Calculated properties

compound & symmetry & system & method & remark & result & experiment \\
\hline
Cu$_2$InAlSe$_4$ & I$\bar{4}$2m, no. 121 & vacant copper site & r²SCAN with HSE06 band edges & - & (-/0) acceptor level above the valence band 0.08 eV; (-/0) acceptor level below the conduction band 1.10 eV & - \\
NbRhIr$_2$ & P4/mmm, no. 123 & (111) slab, terminated by NbRhIr$_2$ over NbRhIr$_2$ & DFT-r2SCAN & - & E$_{vac}$ − E$_F$ 5.15 eV & - \\
Y8GeP3S4 & R-3m & (01-12) surface, ending in Y4P2S2 over Y4GePS2 and, on the other side, ending in Y4GePS2 over Y4P2S2 & DFT-r2SCAN & - & avg. surface energy γ$_s$ 0.76 J/m2; mean direction-averaged surface stress (tensile positive) 1.5 N/m & - \\
Bi$_2$OSe$_2$ & P4/nmm, no. 129 & (102) slab, terminated by Bi over Bi and O, from the bulk band edges & r²SCAN+rVV10 & - & IP 4.38 eV & - \\
NbFeSb & F-43m & (100) surface, ending in half a plane of Fe over NbSb, from the bulk band edges & DFT-HSE06 & - & IP 4.05 eV & - \\
YOF & Pnma, no. 62 & yttrium-site promethium, in the growth that favours it most & r²SCAN with HSE06 band edges & further charges may be stable & E$_{form}$ (E$_F$ at midgap) 0.14 eV & - \\
Ta$_2$O$_5$ & C2, no. 5 & - & DFT-r2SCAN & - & cohesive energy including spin-orbit coupling 6.85 eV per atom & Ta2O5 (phase not stated): cohesive energy 7.16 eV per atom (atomization enthalpy at 298 K, from measured heats, thermochemical cycle) \\
Ba3MgNb2O9 & P-3m1 & F on O's site, site 6i at 0.17 0.83 0.67 & DFT-HSE06 & further charges may be stable & (0/+) donor level above the valence band 3.96 eV; (0/+) donor level below the conduction band 0.31 eV & - \\
Rb$_2$BaCr$_2$O$_8$ & R$\bar{3}$m, no. 166 & vacant oxygen site, site 6c at 0 0 0.33 & r²SCAN with HSE06 band edges & further charges may be stable & number of unpaired electrons per defect of charge +2 0.00; number of unpaired electrons per defect of charge +1 1; number of unpaired electrons per defect of charge 0 0.00 & - \\
CdSb-type ZnAs & - & neutral vacant zinc site, Zn-rich & DFT-r2SCAN & - & unrelaxed defect formation energy 1.45 eV; variation of the total magnetic moment 0.0 μ_B & - \\
Rb$_2$Cd(SeO$_3$)$_2$ & R$\bar{3}$m, no. 166 & vacant oxygen site & r²SCAN with HSE06 band edges & - & (2-/-) double acceptor level above the valence band 4.69 eV; (2-/-) double acceptor level below the conduction band 0.76 eV & - \\
Ba$_4$Nb$_2$O$_9$ & P6$_3$/m, no. 176 & (0001) slab, terminated by half a plane of Ba over 3 O, from the bulk band edges & DFT-HSE06 & - & IP 4.15 eV & - \\
Ni$_x$Mg$_{1-x}$O (x = 0.875) & Fm$\bar{3}$m, no. 225 & disordered solid solution & r²SCAN+U & - & energy of mixing -3.2 meV atom⁻¹; regular solution parameter Ω -0.058 eV per shared site; net spin magnetic moment per atom 0.00 μB/atom; density 6.38 g/cm3; excess volume over the linear Vegard interpolation between end members -0.1 % & - \\
ordered AgTe$_{1.5}$S$_{0.5}$ & Cc, no. 9 & (100) slab, terminated by Ag over Ag$_{0.5}$Te (out of AgTe) and Te$_2$S and, on the other side, terminated by 0.5 Ag (out of AgTe) over Te$_2$S & r²SCAN+rVV10 & - & avg. surface energy γ$_s$ 0.41 J/m2; mean direction-averaged surface stress (tensile positive) 0.1 N/m & - \\
A15 Nb$_3$Te & - & neutral vacant tellurium site, Te-rich & DFT-r2SCAN & ends as Nb on Te's site beside a vacancy of Nb & unrelaxed defect formation energy 3.76 eV; variation of the total magnetic moment 0.0 μ_B & - \\
BaSrZn$_2$O$_2$Se$_2$ & P3m1, no. 156 & (11$\bar{2}$0) slab, terminated by BaSrZn$_2$O$_2$Se$_2$ over BaSrZn$_2$O$_2$Se$_2$, from the bulk band edges & DFT-HSE06 & - & electron affinity (EA) 1.76 eV & - \\